According to HSE06@PBE, a 2D form of SnSiS$_2$Se$_2$ (remark: doubtful) has an electron affinity of 5.59 eV.

According to PBEsol, a 2D form of GeSe (-1.5% biaxial strain in its plane) has an electron affinity of 3.38 eV.

At the PBE level, a 2D form of AlPN$_2$ (+0.8% biaxial strain in its plane) shows an electron affinity of 4.45 eV.

At the HSE06 level, a 2D form of SnHfS$_4$ shows an electron affinity of 5.99 eV.

At the LDA level, a 2D form of MoWTe$_4$ shows an electron affinity of 3.86 eV.

According to PBE, a sheet of CrSBr (+2.4% uniaxial strain in its plane, at right angles to a shortest lattice vector) has an electron affinity of 5.54 eV.

According to PBE0@PBE, a 2D form of BiSb$_3$Se$_6$ has an electron affinity of 4.57 eV.

According to HSE06, a sheet of ZrPtS4 has an electron affinity of 5.00 eV.

At the PBEsol level, a sheet of Bi3SbTe6 (+1% biaxial strain in its plane) shows an electron affinity of 4.57 eV.

At the r2SCAN level, a sheet of W2Se3Te (remark: doubtful) shows an electron affinity of 3.40 eV.

According to HSE06, a 2D form of ScBiSTe$_2$ (remark: doubtful) has an electron affinity of 4.88 eV.

According to HSE06, a 2D form of In$_2$TeSe (remark: doubtful) has an electron affinity of 3.75 eV.

At the r2SCAN+SOC level, a 2D form of WSSe (remark: doubtful) shows an electron affinity of 3.51 eV.

At the HSE06 level, a 2D form of GaInSSe (-1.5% biaxial strain in its plane) (remark: doubtful) shows an electron affinity of 3.62 eV.

According to PBEsol, a sheet of Pt2SSe3 (+2% biaxial strain in its plane) (remark: doubtful) has an electron affinity of 4.36 eV.

According to PBEsol, a 2D form of PbO has an electron affinity of 2.05 eV.

At the PW91 level, a 2D form of BiSb$_3$S$_6$ (-0.8% biaxial strain in its plane) shows an electron affinity of 4.96 eV.

At the HSE06 level, a 2D form of Zr$_3$HfS$_8$ shows an electron affinity of 5.03 eV.

According to HSE06@PBE, a sheet of Zr4SSe7 has an electron affinity of 4.72 eV.

At the PBE level, a 2D form of GaI$_3$ (on the lattice of InI3) shows an electron affinity of 4.95 eV.

At the PBEsol level, a sheet of Bi3SbSe6 (+2% uniaxial strain in its plane, at right angles to a shortest lattice vector, other dimensions held) shows an electron affinity of 5.24 eV.

At the LDA level, a sheet of Ga6Te3Se2S (+1% biaxial strain in its plane) (remark: doubtful) shows an electron affinity of 4.42 eV.

According to r2SCAN, a 2D form of WS$_2$ has an electron affinity of 4.02 eV.

At the PBEsol level, a 2D form of SnPbCl$_4$ shows an electron affinity of 4.34 eV.

According to PBEsol, a 2D form of Pt$_3$TeS$_2$Se$_3$ (+1% biaxial strain in its plane) has an electron affinity of 4.36 eV.

According to rVV10, a 2D form of PtSnS$_2$Se$_2$ (remark: doubtful) has an electron affinity of 5.14 eV.

According to PBE, a 2D form of NiMgCl$_4$ has an electron affinity of 5.44 eV.

According to PBE, a 2D form of Mo$_3$WS$_8$ (+3% uniaxial strain along a shortest lattice vector) has an electron affinity of 4.39 eV.

According to HSE06@PBE, a 2D form of Sb$_2$Se$_3$ has an electron affinity of 4.07 eV.

At the HSE06 level, a two-dimensional (2D) nanosheet of NiPO₃ (constrained to the TiPO₃ lattice) shows an electron affinity of 4.43 eV.

At the HSE06 level, a sheet of PbFI (+0.75% biaxial strain in its plane) shows an electron affinity of 4.04 eV.

At the HSE06@PBE level, a 2D form of W$_2$S$_3$Se (-1.5% uniaxial strain along a shortest lattice vector) (remark: doubtful) shows an electron affinity of 3.06 eV.